Within r²SCAN+rVV10, C10H5BrF6O3S [P-1, no. 2] is found to have an effective mass of electrons of 9.90 m_e. Within r²SCAN+U, Ni3Rb2F8 [C2/m, no. 12] is found to have an effective mass of electrons of 20.00 m_e. C18H24I2 [P-1, no. 2] was studied in r²SCAN+rVV10, where its effective mass of electrons equals 2.80 m_e. Within r²SCAN+rVV10, C10H10O4S2 [P-1, no. 2] is found to have an effective mass of electrons of 2.10 m_e. Within DFT (r2SCAN), Bi4Ti3O12 [C2/m] is found to have an effective mass of electrons of 0.69 m_e. Within DFT (r2SCAN), double perovskite CuSr2TeO6 is found to have an effective mass of electrons of 7.60 m_e. Within r²SCAN+rVV10, GaK2As2 [P2_1/c, no. 14] is found to have an effective mass of electrons of 1.00 m_e. C4H4ClCuN2S [P-1, no. 2] was studied in r²SCAN+rVV10, where its effective mass of electrons equals 6.00 m_e. Within r²SCAN+U+rVV10, MnZnRb2Cl6 [Fm-3m, no. 225] is found to have an effective mass of electrons of 0.35 m_e. ErCrO5H [P2_1/c, no. 14] was studied in DFT (r2SCAN), where its effective mass of electrons equals 13.00 m_e. Ag3SiP7 [P2_1/m, no. 11] was studied in DFT (r2SCAN), where its effective mass of electrons equals 0.43 m_e. Cr3TeI6Br [P3m1, no. 156] was studied in r²SCAN+U+rVV10, where its effective mass of electrons equals 0.87 m_e. Within r²SCAN+rVV10, PdAcErSe3 [P2_1/m, no. 11] is found to have an effective mass of electrons of 0.44 m_e. Within DFT (r2SCAN), CaBaB2O5 [P2_1/c, no. 14] is found to have an effective mass of electrons of 0.52 m_e. USr2Rb3Se6 [C2/m, no. 12] was studied in r²SCAN+rVV10, where its effective mass of electrons equals 5.70 m_e. Within DFT (r2SCAN), LiCuF6 [C2/c] is found to have an effective mass of electrons of 1.60 m_e. Within DFT (r2SCAN), Ba2LaF7 [P21/c] is found to have an effective mass of electrons of 23.00 m_e. WO3 [Pm, no. 6] was studied in DFT (r2SCAN), where its effective mass of electrons equals 4.60 m_e. As measured, WO3 (P21/c) has an electron mass of 0.9 m_e (298 K, approximate value). Within r²SCAN+U+rVV10, InMnK2Cl6 [P-1, no. 2] is found to have an effective mass of electrons of 1.20 m_e. BiSr2BaNa3Sb2 [Amm2, no. 38] was studied in r²SCAN+rVV10, where its effective mass of electrons equals 0.33 m_e. Within r²SCAN+rVV10, BeCu2SiTe4 [I-42m, no. 121] is found to have an effective mass of electrons of 0.28 m_e. Within DFT (r2SCAN), LiRbSiH6 [P312, no. 149] is found to have an effective mass of electrons of 0.48 m_e. Within DFT (r2SCAN), Cs4Mo5O22P2 [C222_1, no. 20] is found to have an effective mass of electrons of 13.00 m_e. Within DFT (r2SCAN), MoAl6Cd4O16 [I-43m, no. 217] is found to have an effective mass of electrons of 0.53 m_e. ZnCaBaP2 [Cmc2_1, no. 36] was studied in r²SCAN+rVV10, where its effective mass of electrons equals 0.35 m_e. Rb5PdPoO2 [P4/mmm] was studied in r²SCAN+rVV10, where its effective mass of electrons equals 40.00 m_e. MoMgAc2O6 [P-1, no. 2] was studied in r²SCAN+U, where its effective mass of electrons equals 2.40 m_e. Within DFT (r2SCAN), NaCu2(SO4)2(OH)·H2O [Cm, no. 8] is found to have an effective mass of electrons of 26.00 m_e. OsSr2K3O6 [C2/m, no. 12] was studied in DFT (r2SCAN), where its effective mass of electrons equals 7.60 m_e. MnRb2GeBr6 [Fm-3m, no. 225] was studied in r²SCAN+U+rVV10, where its effective mass of electrons equals 0.36 m_e. Within DFT (r2SCAN), ScBi2O4F [P4/mmm, no. 123] is found to have an effective mass of electrons of 0.29 m_e. RaNa3As2 [Immm, no. 71] was studied in r²SCAN+rVV10, where its effective mass of electrons equals 0.36 m_e.